Within BEEF-vdW, tetragonal Co-Rh compound Co3Rh5 (P4/mmm) is found to have a near-Fermi-level density of states (DOS, window half-width ≈ 0.2 eV) of 1.525 states/eV per atom, a spin polarization P close to the Fermi level of -0.07 % and a highest spin magnetic moment among all atomic sites of 1.589 μ_B. Within PBEsol+SOC, tetragonal Mn-Fe-Ni compound Mn2Fe3Ni5 (P4/mmm) is found to have a near-Fermi-level density of states (DOS, window half-width ≈ 0.2 eV) of 1.082 states/eV per atom, a highest spin magnetic moment among all atomic sites of 2.509 μ_B and a maximum absolute m_orb over all atomic sites of 0.054 μ_B. Within hybrid DFT (HSE06), hexagonal Eu-Mg compound EuMg5 (P6/mmm) is found to have a near-Fermi-level density of states (DOS, window half-width ≈ 0.2 eV) of 0.522 states/eV per atom, a spin polarization P close to the Fermi level of -4.50 % and a highest spin magnetic moment among all atomic sites of 7.058 μ_B. Within r²SCAN+rVV10, orthorhombic scandium hafnium palladium silicide (ScHfPd4Si2) (Amm2) is found to have a near-Fermi-level density of states (DOS, window half-width ≈ 0.2 eV) of 0.414 states/eV per atom. trigonal sodium copper lanthanum phosphide (NaCu2LaP2) (P-3m1) was studied in revTPSS, where its near-Fermi-level density of states (DOS, window half-width ≈ 0.2 eV) equals 0.142 states/eV per atom. orthorhombic Y-Pt-Ga compound Y4Pt3Ga (Pmm2) (+1% equibiaxial strain in (001)) was studied in r²SCAN+SOC, where its near-Fermi-level density of states (DOS, window half-width ≈ 0.2 eV) equals 0.623 states/eV per atom. rhombohedral Au-In compound Au3In2 (R-3m) was studied in DFT (r2SCAN), where its near-Fermi-level density of states (DOS, window half-width ≈ 0.2 eV) equals 0.320 states/eV per atom and its total energy with respect to the P-3m1 structure equals 55.76 meV/atom. Within MS2, bcc Cr (shear strain of +6.75% between the [001] and [110] directions) is found to have a near-Fermi-level density of states (DOS, window half-width ≈ 0.2 eV) of 0.611 states/eV per atom, a Fermi-surface average of v_F of 5.766 10⁵ m/s, a strain energy E_s of 17.91 meV/atom and a tangential stress of 7.998 GPa. FeCoB2 (Amm2) (+3% biaxial strain in the (100) plane) was studied in DFT (PBEsol), where its near-Fermi-level density of states (DOS, window half-width ≈ 0.2 eV) equals 0.649 states/eV per atom, its Fermi-surface average of v_F equals 2.125 10⁵ m/s, its spin polarization P close to the Fermi level equals -29.59 % and its ⟨σ_∥⟩ (tension positive) equals 11.49 GPa. Within AM05, hexagonal Sr-Cd-Ga compound SrCd3Ga2 (P6/mmm) (in the unit cell of SrAg3Ga2) is found to have a near-Fermi-level density of states (DOS, window half-width ≈ 0.2 eV) of 0.283 states/eV per atom. Within HSE12, Ba2AuNiSb2 (P-6m2) is found to have a near-Fermi-level density of states (DOS, window half-width ≈ 0.2 eV) of 0.212 states/eV per atom, a Voigt–Reuss–Hill shear modulus of 22.25 GPa, an E_Hill of 58.51 GPa, a c11 of 95.51 GPa, a c12 of 64.27 GPa and a c13 of 24.67 GPa. Within r²SCAN+SOC, monoclinic Pd-In compound Pd2In (C2/m) is found to have a near-Fermi-level density of states (DOS, window half-width ≈ 0.2 eV) of 0.281 states/eV per atom. Within N12, delafossite PdCoO2 (shear strain of +3.6% between the [1-100] and [0001] directions) is found to have a near-Fermi-level density of states (DOS, window half-width ≈ 0.2 eV) of 0.197 states/eV per atom, a Fermi-surface average of v_F of 4.335 10⁵ m/s, a strain energy E_s of 2.365 meV/atom and a tangential stress of 2.150 GPa. hexagonal Au-Pb compound Au2Pb3 (P63/mmc) (-0.5% equibiaxial strain in (0001)) was studied in MS-PBEl, where its near-Fermi-level density of states (DOS, window half-width ≈ 0.2 eV) equals 0.480 states/eV per atom. monoclinic ZrSnSe2Te2 (P2/m) was studied in r²SCAN+rVV10, where its near-Fermi-level density of states (DOS, window half-width ≈ 0.2 eV) equals 0.302 states/eV per atom, its Voigt–Reuss–Hill shear modulus equals 12.43 GPa, its E_Hill equals 32.41 GPa and its Poisson's ratio (Hill) equals 0.304. monoclinic Si5C2Sn3 (Cm) (uniaxial strain ε = -1% along [010]) was studied in BEEF-vdW, where its near-Fermi-level density of states (DOS, window half-width ≈ 0.2 eV) equals 0.183 states/eV per atom. EuGe2-type BaSi2 (+1.5% biaxial (11-20) strain at constant perpendicular cell length) was studied in N12-SX, where its near-Fermi-level density of states (DOS, window half-width ≈ 0.2 eV) equals 0.205 states/eV per atom and its Fermi-surface average of v_F equals 6.753 10⁵ m/s. Within SCAN, Ba2BiPbS6 (P4/mmm) is found to have a near-Fermi-level density of states (DOS, window half-width ≈ 0.2 eV) of 0.467 states/eV per atom. ScP (P-6m2) (+3% uniaxial strain along [11-20]) was studied in DFT (r2SCAN), where its near-Fermi-level density of states (DOS, window half-width ≈ 0.2 eV) equals 0.122 states/eV per atom, its strain energy E_s equals 7.164 meV/atom and its uniaxial stress σ (positive in tension) equals 3.925 GPa. Within r²SCAN+rVV10, Sb4O3 (R-3m) is found to have a near-Fermi-level density of states (DOS, window half-width ≈ 0.2 eV) of 0.241 states/eV per atom. orthorhombic Ta-Mo-Ir-Rh compound TaMoIrRh (Pmmm) (in the unit cell of WMoIrRh) was studied in DFT (r2SCAN), where its near-Fermi-level density of states (DOS, window half-width ≈ 0.2 eV) equals 0.732 states/eV per atom, its Voigt–Reuss–Hill shear modulus equals 144.2 GPa, its E_Hill equals 378.2 GPa, its Poisson's ratio (Hill) equals 0.311, its polycrystalline P-wave velocity equals 5.704 km/s and its transverse acoustic velocity v_T in polycrystalline form equals 2.987 km/s. Ni4Ge (P-1) was studied in DFT (r2SCAN), where its near-Fermi-level density of states (DOS, window half-width ≈ 0.2 eV) equals 1.053 states/eV per atom. MnPt2Al (Cmmm) (+2% biaxial strain in the (010) plane) was studied in DFT (r2SCAN) (remark: not the ground state), where its near-Fermi-level density of states (DOS, window half-width ≈ 0.2 eV) equals 0.344 states/eV per atom, its Fermi-surface average of v_F equals 6.447 10⁵ m/s, its spin polarization P close to the Fermi level equals 21.18 %, its highest spin magnetic moment among all atomic sites equals 4.150 μ_B, its orbital magnetic moment of the most magnetic element equals 0.028 μ_B and its strain energy E_s equals 7.397 meV/atom. Within TPSS, rhombohedral Ge3Si4C3 (R3m) is found to have a near-Fermi-level density of states (DOS, window half-width ≈ 0.2 eV) of 0.151 states/eV per atom. MnFeCoNi5 (Amm2) was studied in DFT (PBEsol), where its near-Fermi-level density of states (DOS, window half-width ≈ 0.2 eV) equals 0.866 states/eV per atom, its Voigt–Reuss–Hill shear modulus equals 112.4 GPa, its E_Hill equals 286.6 GPa, its highest spin magnetic moment among all atomic sites equals 3.041 μ_B, its Poisson's ratio (Hill) equals 0.275 and its polycrystalline P-wave velocity equals 6.344 km/s. Au4In3Sb3 (P3m1) (+2% biaxial strain in the (0001) plane) was studied in DFT (PBEsol), where its near-Fermi-level density of states (DOS, window half-width ≈ 0.2 eV) equals 0.376 states/eV per atom, its strain energy E_s equals 5.614 meV/atom and its ⟨σ_∥⟩ (tension positive) equals 1.918 GPa. tetragonal lanthanum gallium telluride (La2GaTe) (P4/mmm) was studied in r²SCAN+D4, where its near-Fermi-level density of states (DOS, window half-width ≈ 0.2 eV) equals 0.788 states/eV per atom and its Fermi-surface average of v_F equals 3.476 10⁵ m/s. tetragonal Ti-Ir compound TiIr (P4/mmm) was studied in hybrid DFT (HSE06), where its near-Fermi-level density of states (DOS, window half-width ≈ 0.2 eV) equals 0.581 states/eV per atom and its Fermi-surface average of v_F equals 5.795 10⁵ m/s. Within hybrid DFT (HSE06), hexagonal La-Pt compound LaPt (P63/mmc) is found to have a near-Fermi-level density of states (DOS, window half-width ≈ 0.2 eV) of 0.470 states/eV per atom, a Fermi-surface average of v_F of 6.765 10⁵ m/s, a Voigt–Reuss–Hill shear modulus of 22.21 GPa, an E_Hill of 61.36 GPa, a c11 of 118.5 GPa and a c12 of 85.07 GPa. Within DFT (PBEsol), In3Au2Sb5 (C2/m) (on the lattice of In3Ga2Sb5) is found to have a near-Fermi-level density of states (DOS, window half-width ≈ 0.2 eV) of 0.505 states/eV per atom. Within DFT (PBEsol), trigonal TaSi3CGe3 (P3m1) is found to have a near-Fermi-level density of states (DOS, window half-width ≈ 0.2 eV) of 0.289 states/eV per atom. tetragonal Pd-Ag compound Pd3Ag2 (P4/mmm) (-1% equibiaxial strain in (001)) was studied in AM05, where its near-Fermi-level density of states (DOS, window half-width ≈ 0.2 eV) equals 0.838 states/eV per atom.